Simulation summary

When Si2Ti (No. 63) (C49 structure, axes a < c < b, shear on (010) along [100], all other stresses relaxed) is calculated with DFT (r2SCAN), the strain energy at 1.4% shear strain is 1.0 meV per atom, the strain energy at 3.5% shear strain is 6.5 meV per atom, the strain energy at 7% shear strain is 25.6 meV per atom, the strain energy at 10.5% shear strain is 56.1 meV per atom, the strain energy at 14% shear strain is 96.1 meV per atom and the strain energy at 17.5% shear strain is 143.1 meV per atom.